Calculated properties

1. RhPdZnGa, (110) thin film, roughly 8 Å in thickness, outermost Ga sites occupied by Sn: SCAN+rVV10 work function 4.77 eV
2. Ta5NbW6 (001) [Immm], d_slab = 6.8 Å: LDA work function 4.65 eV
3. L12 TaRh3 (111), d_slab = 6.7 Å: PBEsol work function 5.13 eV
4. Sr2TcO4 (001) [I4/mmm], d_slab = 12.8 Å: HLE17 (remark: doubtful: the run may have ended in a false, metastable or unconverged electronic or spin state) work function 3.23 eV
5. Sc3Ru2Pt (110) [P4/mmm], d_slab = 9.1 Å: HSE06 work function 4.00 eV
6. LaPdAuAg (11-20) [R3m], d_slab = 11.5 Å: PBEsol work function 3.89 eV
7. LaYBi (100) [P4/nmm], d_slab = 4.6 Å: r²SCAN work function 2.96 eV
8. BaSr2In3 [P4/mmm], (110) surface, 8.6 Å film: r²SCAN+SOC work function 3.13 eV
9. NbV6Mo2, (001) thin film, film thickness ~9 Å, plane indexed on the ordered lattice, Ta replacing the outermost V atoms: vdW-DF-cx work function 3.25 eV
10. zirconium monogermanide (010) [Cmcm], d_slab = 5.0 Å: HSE06 (remark: doubtful) work function 3.46 eV
11. Zr2TiN (010) [Immm], d_slab = 8.1 Å: HSE06 work function 3.20 eV
12. MoFePtNi [I-4m2], (100) surface, 7.2 Å film: PBEsol work function 4.80 eV
13. Ca4S3 (10-11) [R-3m], d_slab = 6.8 Å: PBEsol work function 3.61 eV
14. Ta6Ru5Rh, (100) thin film, t_film ≈ 12 Å, surface ∥ parent {110}_tet, Mn replacing the outermost Ru: HSE06 (remark: doubtful) work function 4.35 eV
15. BaScAu (100) [P4/nmm], d_slab = 12.0 Å: r²SCAN+SOC work function 2.51 eV
16. Eu2PBr (10-10) [R-3m], d_slab = 3.6 Å: HSE06 work function 3.51 eV
17. MgIrCoAl (110) [F-43m], d_slab = 12.6 Å: PBEsol work function 4.41 eV
18. Y5RuAg4 (101) [P4/mmm], d_slab = 10.3 Å: r²SCAN work function 3.41 eV
19. TaW6, (10-10) film, about 10 Å thick ({541} on the underlying cubic axes): EV93 work function 4.03 eV
20. Y2Cr2CSi2 [C2/m], (100) surface, 4.3 Å film: optPBE-vdW work function 3.90 eV
21. Ti2CoGa (110) [P4/mmm], d_slab = 5.9 Å: v2-sregTM work function 4.18 eV
22. BaNiZnAs2 (100) [I-4m2], d_slab = 4.1 Å: PBEsol work function 4.25 eV
23. TaRhNiZn (100) [I-4m2], d_slab = 3.9 Å: WC work function 4.20 eV
24. V7Si (100) [I4/mmm], d_slab = 8.4 Å: LDA work function 4.97 eV